Simulation summary

Compound; Symmetry; Case; Method; Remark; Result; experimental value
gas-phase oxidative addition Ir(C2H4)Cp + Si2H6 → Ir(C2H4)(SiH3)2Cp; -; -; ωB97X-D3(BJ); -; "length of the broken Si–Si bond at the product geometry 2.96 Å; Mayer bond order of the broken Si–Si bond in the product 0.17; Ir-Si distance (shorter new bond in the product) 2.33 Å; Ir-Si Mayer bond order (shorter new bond in the product) 0.90; Ir-Si distance (longer new bond in the product) 2.34 Å; Ir-Si Mayer bond order (longer new bond in the product) 0.87"; -
amorphous indium gallium oxide with an atomic In:Ga ratio of 1:2; -; "Ga atom (neighbours O at 1.85, 1.86 and 1.89 Å; nearest metal Ga at 2.99 Å; 1.91 Å from the defect) with the most spin in its sphere at an O vacancy (charge +1; the missing O was bonded to 3 Ga; nearest metals Ga at 1.9 Å, Ga at 2.0 Å, Ga at 2.5 Å, In at 3.2 Å and Ga at 3.3 Å)"; LAK on r2SCAN geometries; "not checked against measurements; a learned potential made the glass; it may ionize in a larger cell; the isotropic part lacks core polarization; this form is never the stable one in HSE06"; "Fermi contact term of the ⁶⁹Ga nucleus 2871 MHz; gallium-69 principal hyperfine value of least magnitude 2798 MHz; gallium-69 principal hyperfine parameter A of intermediate magnitude 2799 MHz; principal value of A(⁶⁹Ga) with the largest magnitude 3017 MHz"; -
Nb_2 cluster on the clean TiN(100) surface; -; minimum-energy surface-parallel geometry; r2SCAN+rVV10; -; "shortest Nb-Nb bond length in the cluster 2.25 Å; shortest bond length to surface N 2.05 Å; Q_Bader of the cluster 0.28 e; Hirshfeld net spin population N↑ − N↓ of the cluster 0.2 μ_B; cluster/support interaction energy with the isolated cluster kept at its adsorbed geometry (positive for attraction) 5.74 eV"; -
8-cation-layer α-Al2O3(01-12) slab (corundum, R-3c) in vacuum; -; orientation given in the axes of a 4.8 × 4.8 × 13.0 Å cell, both faces clean; r2SCAN on r2SCAN+rVV10 geometries; not checked against measurements; "surface energy (mean of both faces) 1.95 J/m2; energy relative to the bulk α (corundum, R-3c) phase 370.5 meV per cation; absolute difference in E_vac between the top and bottom surfaces 0.00 eV"; -
isolated neutral Mo–Ir atom pair; -; state: lowest found, energy reference: free atoms; scalar-relativistic PBE0; "not checked against measurements; lacks spin-orbit coupling, which matters here"; "interatomic potential energy U(r) at r = 1.8 Å -0.941 eV; interatomic potential energy U(r) at r = 2 Å -2.820 eV"; -
one iridium atom on a suspended hexagonal BN single layer with one boron monovacancy; -; -; rev-vdW-DF2 on r2SCAN+rVV10 geometries; "not checked against measurements; leaving the opening costs more"; through-plane migration barrier across the sheet from the landing site 2.12 eV; -
amorphous In-Ga-Zn oxide (In:Ga:Zn = 2:1:1); -; In atom (bonded to 6 O at 2.14 to 2.34 Å), defect-free, quenched sample 6; HSE06 on r2SCAN geometries; "such values missed their lab check, which had only other elements; a learned potential made the glass"; ¹¹⁵In NMR quadrupolar coupling parameter C_Q 182 MHz; -
a-SiO2 with a surface OH coverage of 4.1 per nm²; -; "tetrakis(dimethylamido)hafnium adsorbed on a full inhibitor layer of pivalic acid (bound by tBuCOOH + OH* → C5H9O2* + H2O; 2.8 per nm²), 1.45 nm² supercell"; rev-vdW-DF2//r2SCAN+rVV10; "not checked against measurements; one patch of a glass that a learned potential made; the slab has a lower form"; molecular adsorption energy (negative if bound) -0.71 eV; -
gas-phase reaction Be(NEt2)2 → BeH(NEt2) + EtN=CHMe; -; -; CCSD(T)//PBE0-D3(BJ); "not checked against measurements; the saddle lies below the separated products"; one-step activation enthalpy at 298 K 160.9 kJ mol⁻¹; -
surface reaction HI_ads + F_ads → HF_ads + I_ads on Ru(0001); -; -; harmonic transition-state theory on r2SCAN+rVV10//rev-vdW-DF2; "the same calculation in rev-vdW-DF2 missed its lab check on barriers; a lower minimum lies just before the saddle"; "log10 of the forward rate constant in s⁻¹ at 200 °C, per site at unit coverages 13.0; log10 of the forward rate constant in s⁻¹ at 300 °C, per site at unit coverages 13.1; log10 of the forward rate constant in s⁻¹ at 400 °C, per site at unit coverages 13.1"; -
amorphous InGaZnO4 generated with a cooling rate of 270 K/ps; -; 96 O atoms, quenched structure 8, no defects; LAK on r2SCAN geometries; "such values missed their lab check; a learned potential made the glass"; "avg. ¹⁷O QCC magnitude (C_Q, all sites) 3.55 MHz; mean absolute ¹⁷O quadrupolar coupling constant C_Q over the 53 sites coordinated by 3 metal atoms 4.30 MHz; mean absolute ¹⁷O quadrupolar coupling constant C_Q over the 42 sites coordinated by 4 metal atoms 2.60 MHz"; -
GaN; P63mc; ordered alloy with In on 1 of 2 Ga sites, wurtzite structure, neutral GaInN2 cell of symmetry P3m1, In fills whole (0001) planes, in shear on (10-10) along [-12-10], other stresses relaxed; r²SCAN; -; "strain normal to the shear plane at 21% shear strain 2.8 %; strain normal to the shear plane at 24.5% shear strain 3.4 %; strain normal to the shear plane at 28% shear strain 3.9 %; strain normal to the shear plane at 31.5% shear strain 4.3 %"; -
antipolar Pbca phase of Hf0.5Zr0.5O2 with Lu and Nb substituted on 12.5% and 12.5% of the cation sites, respectively; -; cell and ions relaxed to zero stress, single Hf12Zr12Lu4Nb4O64 SQS cell; LDA; not checked against measurements; calculated band gap E_g (counting any defect levels) 2.92 eV; -
pristine copper (111) substrate; -; "C atom (bonded to 3 F and C; one of 2 alike) of intact adsorbed hexafluoroacetylacetone (enol), surface coverage 1.14 nm⁻²"; PBEsol ΔSCF on r2SCAN+rVV10 geometries; not checked against measurements; core-level C 1s binding-energy shift (relative to C bonded to 3 F and C in gaseous Hhfac, 1.34, 1.34, 1.34 and 1.52 Å from its heavy neighbours, after adding the adsorbate-free surface's work function) -2.92 eV; -
gas-phase reaction AsMe2(SiH3) → AsMe2 + SiH3; -; -; a collision-limit estimate on ωB97M(2)//PBE0-D3(BJ); not checked against measurements; "log₁₀ of the upper-bound high-pressure-limit rate coefficient in s⁻¹ at 200 °C -11.5; log₁₀ of the upper-bound high-pressure-limit rate coefficient in s⁻¹ at 300 °C -6.4; log₁₀ of the upper-bound high-pressure-limit rate coefficient in s⁻¹ at 400 °C -2.8"; -
amorphous fluorinated silicon oxide (SiOF) with 7 at.% fluorine (simulation cell Si36F8O68); -; one H2O molecule; transition-state theory on r2SCAN+rVV10; "not checked against measurements; the glass is a bond-switching model; uncertain by an order of magnitude or more; a real film may be far more permeable; in some cells one of the path's saddles is unconfirmed, so the barrier may be too low"; "lg P at 200 °C (permeability P in mol/(m·s·Pa), dilute permeant, median over 5 cells) -14.9; lg P at 400 °C (permeability P in mol/(m·s·Pa), dilute permeant, median over 5 cells) -14.9; lg P at 900 °C (permeability P in mol/(m·s·Pa), dilute permeant, median over 5 cells) -14.7"; -
gaseous Fe(C2H4)(CO)4; -; name: tetracarbonyl(ethylene)iron; B2GP-PLYP-D3(BJ)//ωB97X-D3(BJ); "not checked against measurements; spin-contaminated"; vertical electron detachment energy of the weakly bound anionic fragment complex 2.55 eV; -
lanthanum-doped wurtzite AlN (16.7% of cation sites); -; (0001) film, ε_xx = ε_yy = +2%, single SQS cell (Al40La8N48); PBEsol; not checked against measurements; "a-axis lattice parameter 3.316 Å; c-axis lattice constant 5.109 Å"; -
gallium(III) oxide; C2/m, monoclinic; β-Ga2O3 structure, b < c < a, β = 104°, (100)[010] shear, other stress components relaxed; r²SCAN; -; "strain normal to the shear plane at 1.4% shear strain 0.0 %; strain normal to the shear plane at 3.5% shear strain 0.1 %; strain normal to the shear plane at 7% shear strain 0.3 %; strain normal to the shear plane at 10.5% shear strain 0.7 %; strain normal to the shear plane at 12.2% shear strain 1.0 %; strain normal to the shear plane at 14% shear strain 1.4 %"; -
vacant O site in amorphous In–Ga oxide (In:Ga = 1:5); -; realization no. 7 of the 180-atom cell, electron chemical potential at the CBM, atomic reference ½O2; HISS; "a learned potential made the glass; not checked against measurements"; E_f + E_m (lowest formation energy, long-range migration barrier), q = +2 5.21 eV; -
gold; Fm-3m, cubic; neutral monovacancy (V_Au); r²SCAN; not checked against measurements; formation energy E_f 0.42 eV; Au (fcc, Fm-3m): vacancy formation energy 0.93 eV
titanium disilicide; P6_222, hexagonal; glide by [0001] on the (01-10) slip plane, cut between adjacent atomic planes with a spacing of 0.66 Å; r²SCAN; not checked against measurements; "unstable stacking fault energy γ_usf with relaxation only normal to the slip plane 2570 mJ/m²; fractional slip displacement at the energy maximum, relaxed only along the plane normal 0.28; τ_max (relaxed only along the normal) 28.39 GPa"; -
vacancy of P beside a vacancy of P across the layer in free-standing monolayer phosphorene; -; -; rev-vdW-DF2; "depends on the cell's size; not checked against measurements"; "formation energy when neutral (from black P) 2.10 eV; formation energy when neutral (with P from the monolayer itself) 2.30 eV"; -
WC-type tantalum mononitride; -; vacancy–Mg complex (V_Ta–Mg_Ta), most stable configuration on the diffusion path; RPBE; not checked against measurements; "lowest principal elastic dipole moment (positive sign: defect expands the lattice) -25.4 eV; P_2, elastic dipole tensor eigenvalue with P_1 ≤ P_2 ≤ P_3 (positive for expansion) -0.7 eV; largest principal value of the elastic dipole tensor (positive for lattice expansion) 1.1 eV"; -
carbon; Fd-3m, cubic; Ru on a lattice site (Ru_C); r2SCAN with HSE06 band edges; -; "maximum stable charge state 1 e; lower limit of the stable charge states -1 e"; -
NaMo6Se8; R-3; r2SCAN structure; r²SCAN; -; "specific Sharvin conductance, (0001) plane 0.130 ×10¹⁵ S/m²; specific Sharvin conductance, (10-10) plane 0.176 ×10¹⁵ S/m²; specific Sharvin conductance, (11-20) plane 0.170 ×10¹⁵ S/m²; specific Sharvin conductance, (10-11) plane 0.151 ×10¹⁵ S/m²"; -
amorphous SiC:H dielectric whose H atomic fraction is 42% (represented by Si40C44H60); -; one N2 molecule, in one cell's bottleneck window, ringed by 9 silicon and 9 carbon atoms, centered 1.45 Å from the nearest atom of the unperturbed matrix, closest approach 1.95 Å between nitrogen and hydrogen; r2SCAN+rVV10; the glass is a bond-switching model; "hop length d over the migration barrier 8.4 Å; largest net atomic displacement in the glass network on barrier crossing 0.2 Å; saddle-point energy of that single hop relative to its higher-energy endpoint (lower-precision settings) 1.89 eV; single-jump E_a from the more stable side (coarser settings) 2.03 eV"; -
HfO2 (polar orthorhombic Pca2₁) doped with Sr on 3.12% of the cation sublattice and charge-balanced by vacancies on 1.56% of O sites; -; in-plane lattice fixed to the polar phase's (111) plane at 0% biaxial strain, most stable orientation of this phase, one Hf31SrO63 special quasirandom structure; HSE06 on r2SCAN+rVV10 geometries; not checked against measurements; relative energy (polar Pca2_1 film = 0) 0.0 meV per formula unit; -
Zr substituting for Se in free-standing monolayer 1T-ZrSe2; -; -; r2SCAN+rVV10 with spin–orbit coupling; "depends on the cell's size; the same atoms are lower as another defect; such values missed their lab check"; "(0/-) CTL above the VBM 0.95 eV; (0/-) CTL below the CBM -0.26 eV; (0/-1) transition level referenced to vacuum -4.89 eV"; -
amorphous HfO2 with 6.7 OH per nm²; -; "reaction O-[C3H9Si]* + HfCpCl3 → O-Hf(C5H5)Cl2* + [C3H9Si]Cl (HfCpCl3 = trichloro(cyclopentadienyl)hafnium) at a full inhibitor layer of (dimethylamino)trimethylsilane (bound by SiMe3(NMe2) + H* → SiC3H9* + C2H7N; 2.5 per nm²), 1.19 nm² cell"; r2SCAN+rVV10; "not checked against measurements; from a constrained structure, not a true saddle; one patch of a glass that a learned potential made; the products lie above the transition state"; energy of the transition state with respect to the separated reactants -0.04 eV; -
gaseous [VMe4]2; -; -; ωB97M-V//PBE0-D3(BJ); "spin-contaminated; a ground state's spin is unsure"; ground-state spin multiplicity 1; -
wurtzite AlN with Mg on 12.5% of the cation sites and Ti on 12.5% of the cation sites; -; stress-free, one quasi-random Al36Mg6Ti6N48 cell, lowest unconstrained path found for polarization reversal in 48 formula units; PBEsol; not checked against measurements; energy barrier to polarisation reversal, ΔE_b 67.4 meV per formula unit; -